[RPBE + Boltzmann transport with electron-phonon scattering] 1T-CoTe₂ (remark: the same calculation in r2SCAN missed its lab check on Hall coefficients for a constant mean free path; without dispersion, so weakly bound layers or chains may lie too far apart; so anisotropic that a polycrystal's value can lie far from the mean): ordinary RH (B ∥ a, B → 0, 295 K) = 1.50 ×10⁻¹⁰ m³/C, ordinary part of the weak-field Hall coefficient at 295 K for H//c (RH < 0 if electron-like) = 0.456 ×10⁻¹⁰ m³/C, ordinary Hall effect (OHE) coefficient averaged over orientations at 295 K (weak field, negative for electrons) = 1.15 ×10⁻¹⁰ m³/C, phonon-limited Hall mobility at 295 K from direction-averaged transport coefficients = 3.0 cm² V⁻¹ s⁻¹
[PBEsol + Boltzmann transport with a constant mean free path] hexagonal Bi₂Nb₃S₆ [P6₃/mcm], r2SCAN-optimized geometry (remark: the same calculation in r2SCAN missed its lab check): ordinary RH (B ∥ a, B → 0, 295 K) = 9.22 ×10⁻¹⁰ m³/C, ordinary part of the weak-field Hall coefficient at 295 K for H//c (RH < 0 if electron-like) = 25.1 ×10⁻¹⁰ m³/C, ordinary Hall effect (OHE) coefficient averaged over orientations at 295 K (weak field, negative for electrons) = 14.5 ×10⁻¹⁰ m³/C
[PBEsol + Boltzmann transport with a constant mean free path] orthorhombic Y₃Rh₂Si₃ [Cmcm], r²SCAN geometry, a < b < c setting (remark: the same calculation in r2SCAN missed its lab check; the mean Hall coefficient's sign depends on the scattering that is assumed): ordinary RH (B ∥ a, B → 0, 295 K) = -4.97 ×10⁻¹⁰ m³/C, ordinary low-field Hall coefficient RH for B ∥ b at 295 K (negative for electrons) = -3.03 ×10⁻¹⁰ m³/C, ordinary part of the weak-field Hall coefficient at 295 K for H//c (RH < 0 if electron-like) = 2.23 ×10⁻¹⁰ m³/C, ordinary Hall effect (OHE) coefficient averaged over orientations at 295 K (weak field, negative for electrons) = -1.92 ×10⁻¹⁰ m³/C
[PBEsol + Boltzmann transport with a constant relaxation time] Ga [Cmce], r2SCAN structure, axes a < c < b (remark: the same calculation in r2SCAN missed its lab check on Hall coefficients for a constant mean free path; a component's sign depends on the scattering that is assumed; so anisotropic that a polycrystal's value can lie far from the mean): ordinary RH (B ∥ a, B → 0, 295 K) = -4.57 ×10⁻¹⁰ m³/C, ordinary low-field Hall coefficient RH for B ∥ b at 295 K (negative for electrons) = -1.48 ×10⁻¹⁰ m³/C, ordinary part of the weak-field Hall coefficient at 295 K for H//c (RH < 0 if electron-like) = -2.73 ×10⁻¹⁰ m³/C, ordinary Hall effect (OHE) coefficient averaged over orientations at 295 K (weak field, negative for electrons) = -2.93 ×10⁻¹⁰ m³/C
[PBEsol + Boltzmann transport with a constant relaxation time] Ti3O [P-31c], r2SCAN structure (remark: the same calculation in r2SCAN missed its lab check on Hall coefficients for a constant mean free path; the mean Hall coefficient's sign depends on the scattering that is assumed; so anisotropic that a polycrystal's value can lie far from the mean): ordinary RH (B ∥ a, B → 0, 295 K) = -8.66 ×10⁻¹⁰ m³/C, ordinary part of the weak-field Hall coefficient at 295 K for H//c (RH < 0 if electron-like) = 10.2 ×10⁻¹⁰ m³/C, ordinary Hall effect (OHE) coefficient averaged over orientations at 295 K (weak field, negative for electrons) = -2.38 ×10⁻¹⁰ m³/C
[r²SCAN + Boltzmann transport with a constant mean free path] MgPt5P [P4/mmm], r2SCAN structure (remark: this method missed its lab check): ordinary RH (B ∥ a, B → 0, 295 K) = 5.61 ×10⁻¹⁰ m³/C, ordinary part of the weak-field Hall coefficient at 295 K for H//c (RH < 0 if electron-like) = 1.59 ×10⁻¹⁰ m³/C, ordinary Hall effect (OHE) coefficient averaged over orientations at 295 K (weak field, negative for electrons) = 4.27 ×10⁻¹⁰ m³/C
[r²SCAN + SOC + Boltzmann transport with a constant mean free path] Fe2P-type Pt₂Ge [P-62m], r2SCAN-optimized geometry (remark: the same calculation in r2SCAN missed its lab check; the mean Hall coefficient's sign depends on the scattering that is assumed): ordinary RH (B ∥ a, B → 0, 295 K) = 6.23 ×10⁻¹⁰ m³/C, ordinary part of the weak-field Hall coefficient at 295 K for H//c (RH < 0 if electron-like) = -6.08 ×10⁻¹⁰ m³/C, ordinary Hall effect (OHE) coefficient averaged over orientations at 295 K (weak field, negative for electrons) = 2.13 ×10⁻¹⁰ m³/C
[r²SCAN + Boltzmann transport with electron-phonon scattering] AlB2-type LuB₂ [P6/mmm] (remark: this method missed its lab check on Hall coefficients for a constant mean free path): ordinary RH (B ∥ a, B → 0, 295 K) = 0.643 ×10⁻¹⁰ m³/C, ordinary part of the weak-field Hall coefficient at 295 K for H//c (RH < 0 if electron-like) = -0.668 ×10⁻¹⁰ m³/C, ordinary Hall effect (OHE) coefficient averaged over orientations at 295 K (weak field, negative for electrons) = 0.206 ×10⁻¹⁰ m³/C, phonon-limited Hall mobility at 295 K from direction-averaged transport coefficients = 2.1 cm² V⁻¹ s⁻¹
[r²SCAN + Boltzmann transport with a constant relaxation time] cubic Laves phase LaIr₂, r2SCAN-optimized geometry (remark: this method missed its lab check on Hall coefficients for a constant mean free path): weak-field ordinary Hall coefficient at 295 K = -6.58 ×10⁻¹⁰ m³/C
[PBEsol + Boltzmann transport with a constant relaxation time] monoclinic Ni₅Sb₂ [C2/m], r²SCAN geometry, b < c < a setting (remark: the same calculation in r2SCAN missed its lab check on Hall coefficients for a constant mean free path; the mean Hall coefficient's sign depends on the scattering that is assumed): ordinary Hall effect (OHE) coefficient averaged over orientations at 295 K (weak field, negative for electrons) = 0.435 ×10⁻¹⁰ m³/C
[r²SCAN + SOC + Boltzmann transport with a constant relaxation time] Pd2Sn [Pnma], r2SCAN structure, axes b < a < c (remark: the same calculation in r2SCAN missed its lab check on Hall coefficients for a constant mean free path; a component's sign depends on the scattering that is assumed): ordinary RH (B ∥ a, B → 0, 295 K) = 0.793 ×10⁻¹⁰ m³/C, ordinary low-field Hall coefficient RH for B ∥ b at 295 K (negative for electrons) = -3.03 ×10⁻¹⁰ m³/C, ordinary part of the weak-field Hall coefficient at 295 K for H//c (RH < 0 if electron-like) = 2.01 ×10⁻¹⁰ m³/C, ordinary Hall effect (OHE) coefficient averaged over orientations at 295 K (weak field, negative for electrons) = -0.076 ×10⁻¹⁰ m³/C
[PBEsol + Boltzmann transport with a constant relaxation time] cubic Re₃As₇ [Im-3m], r2SCAN-optimized geometry (remark: the same calculation in r2SCAN missed its lab check on Hall coefficients for a constant mean free path; the mean Hall coefficient's sign depends on the scattering that is assumed): weak-field ordinary Hall coefficient at 295 K = -10.0 ×10⁻¹⁰ m³/C
[r²SCAN + Boltzmann transport with a constant mean free path] hexagonal Zr₅AlSb₃ [P6₃/mcm], r2SCAN-optimized geometry (remark: this method missed its lab check; the bands' parts of the mean Hall coefficient nearly cancel, so unequal scattering could change even its sign): ordinary RH (B ∥ a, B → 0, 295 K) = 4.91 ×10⁻¹⁰ m³/C, ordinary part of the weak-field Hall coefficient at 295 K for H//c (RH < 0 if electron-like) = -10.7 ×10⁻¹⁰ m³/C, ordinary Hall effect (OHE) coefficient averaged over orientations at 295 K (weak field, negative for electrons) = -0.298 ×10⁻¹⁰ m³/C
[r²SCAN + Boltzmann transport with a constant mean free path] tetragonal LaOs₂Si₂ [I4/mmm], r2SCAN-optimized geometry (remark: this method missed its lab check; so anisotropic that a polycrystal's value can lie far from the mean): ordinary RH (B ∥ a, B → 0, 295 K) = 3.20 ×10⁻¹⁰ m³/C, ordinary part of the weak-field Hall coefficient at 295 K for H//c (RH < 0 if electron-like) = 3.91 ×10⁻¹⁰ m³/C, ordinary Hall effect (OHE) coefficient averaged over orientations at 295 K (weak field, negative for electrons) = 3.43 ×10⁻¹⁰ m³/C
[PBEsol + Boltzmann transport with a constant mean free path] PdBe12 [I4/mmm], r2SCAN structure (remark: the same calculation in r2SCAN missed its lab check; a component's sign depends on the scattering that is assumed): ordinary RH (B ∥ a, B → 0, 295 K) = 4.36 ×10⁻¹⁰ m³/C, ordinary part of the weak-field Hall coefficient at 295 K for H//c (RH < 0 if electron-like) = 1.06 ×10⁻¹⁰ m³/C, ordinary Hall effect (OHE) coefficient averaged over orientations at 295 K (weak field, negative for electrons) = 3.26 ×10⁻¹⁰ m³/C
[r²SCAN + Boltzmann transport with a constant mean free path] cubic SrPdSi [P2₁3], r2SCAN-optimized geometry (remark: this method missed its lab check): weak-field ordinary Hall coefficient at 295 K = 11.5 ×10⁻¹⁰ m³/C